DFT results

With DFT-HSE06, we obtain for a Si dangling bond (backed by three O) with added H near the interface of SiO2 on Si0.75Ge0.25(001) strained to Si (depth in a-SiO2 = 3.6 Å, relative to interface 2) (remark: one site in one model; a lower structure may be missing; this method missed its lab check) a passivation reaction energy relative to H2 molecules, with the Fermi level at Si0.75Ge0.25 midgap (negative if exothermic) of -1.97 eV. With DFT-PBEsol, we obtain for the band of the bend of OH bonded to Si (mixed with the motion of the slab's own bonds; the lower in wavenumber of 2 such; one mode per cell) at the reacting site before the step O-H* + SiPh(OMe)3 → O-SiPh(OMe)2* + MeOH on SiO2 (amorphous, surface OH: 4.1 nm⁻²) (cell area 1.5 nm²) (remark: such values missed their lab check in r2SCAN+rVV10; one small patch, and a learned potential made the glass; less sure, as it couples to atoms that were held) a wave number (harmonic) of 812 cm⁻¹. With DFT-HSE06, we obtain for substitutional boron complexed with substitutional magnesium in carbon (C) in Fd-3m, No. 227 (charge +1, spin 1, about C3v symmetry, nucleus: B with 3 C at 1.53 Å and 1 Mg at 1.87 Å, part of the defect, 3.26 Å from the atom with the most spin) (remark: in a test radical the isotropic part was over 25% off the all-electron value) an isotropic ¹¹B hyperfine coupling constant of -6.04 MHz and a dipolar hyperfine coupling T of ¹¹B (A∥ = a_iso + 2T) of 0.19 MHz. With LAK on r2SCAN geometries, we obtain for an O atom (bonded to 3 Ga; 3.74 Å from the defect) at an O vacancy (charge 0; the missing O was bonded to 2 Ga and 1 Zn; nearest metals Ga at 1.6 Å, Zn at 1.8 Å, Ga at 2.3 Å, Ga at 2.5 Å and Zn at 3.4 Å) in amorphous oxide of Ga and Zn in the atomic ratio 2:1 (remark: such values missed their lab check; a learned potential made the glass) a ¹⁷O C_Q of 5.41 MHz. Calculations on the etch step (*C)SiF3 + HF(g) → *CH + SiF4(g) (HF breaking the last Si-C back bond; once the site has reacted with 2 HF) on 4H-SiC(0001) slab whose top-layer Si atoms are each capped with a single H (0.98 nm² surface cell) with HSE06-D3(BJ)//r2SCAN+rVV10 (remark: on the hexagonally stacked one of this polytype's two terraces; other bonds change too; the saddle covers only a later part of the step) yield a calculated thin-slab band gap including surface states at the transition state of 2.23 eV. Calculations on a bilayer of GaSe-type Ga2SSe (S-Ga-Ga-Se from the bottom) on ZrS2 with its upper layer shifted 5/6 of the cell's long diagonal from AbC CaaC stacking (stacking written bottom first, anion sites capitalized, strained to a common cell, AbC AbbA stacking sits at 1/3) with r2SCAN+rVV10 (remark: not checked against measurements) yield an energy relative to AbC AbbA stacking of 48.30 meV per unit cell, an interlayer spacing d (between the facing atomic planes) of 3.441 Å and a change in electrostatic potential from the bottom vacuum to the top vacuum of 305.8 mV. With DFT-r2SCAN, we obtain for Ga-site-doped GaP (F-43m) with 3.9×10²⁰ Be atoms per cm³ (1.56% of that sublattice) (periodic neutral impurities, r2SCAN lattice of the undoped host, spin-orbit coupling neglected) (remark: not checked against measurements) an Ec(L) − E_CBM in the undoped host of 0.184 eV, a change with doping in the height of the L valley above the conduction band edge of -0.003 eV, an energy separation of the Γ valley from the lowest conduction band minimum in the undoped crystal of 0.486 eV and a Δ(EΓ − Ec) of the Γ conduction valley on doping of -0.001 eV. Calculations on hafnium replacing indium complexed with a missing oxygen atom in bixbyite indium oxide (6-fold O-coordinated In site, mean distance 2.19 Å, total magnetic moment 1 μB for q = +2 and 0 μB for q = +1) with DFT-r2SCAN (remark: the pair isn't bound at some charges; the host also self-traps holes; from an extrapolated curve; such barriers missed their lab check, and real ones can be far lower) yield a hole capture barrier from Marcus theory (initial charge state +1) of 0.58 eV. Calculations on indium replacing tin complexed with a missing oxygen atom in romarchite (tin monoxide) (charge -1, atom: O with 3 Sn at 2.17 to 2.19 Å and 1 In at 2.38 Å, 2.4 Å from the defect) with HSE06 ΔSCF on r2SCAN geometries (remark: such values missed their lab check) yield a ΔEB(O 1s) relative to the perfect crystal of -0.35 eV. Calculations on barium replacing hafnium complexed with a copper interstitial defect in baddeleyite-type hafnium oxide (charge +1, spin 1, about C1 symmetry, nucleus: O with 1 Cu at 1.93 Å and 3 Hf at 2.12 to 2.19 Å, 1.93 Å from the atom with the most spin) with r2SCAN on HSE06 geometries (remark: in a test radical the isotropic part was over 25% off the all-electron value) yield a ¹⁷O isotropic hyperfine coupling constant of -19.5 MHz and an axial component of the ¹⁷O hyperfine tensor, (A∥ − A_iso)/2 of -9.95 MHz. Calculations on the aqueous [Mo(C6H4O2)(OH)2(H2O)2] complex (octahedral, triplet, ligand bound by 2 phenolic O; ligand, in any protonation state: catecholate) with ωB97M-V/SMD//B3LYP-D4 with 12 explicit outer waters yield a total charge on the outer waters from IAO population analysis of 0.11 e. With HISS, we obtain for cobalt replacing lanthanum in hexagonal lanthanum oxide (total magnetization (μB): 3 for q = -1, 2 for q = -2, metastable minimum for q = -1) (remark: it has rearranged away from the named sites; this method missed its lab check) an E(1-/2-) - E_VBM of 4.24 eV and an E_CBM - E(1-/2-) of 1.65 eV.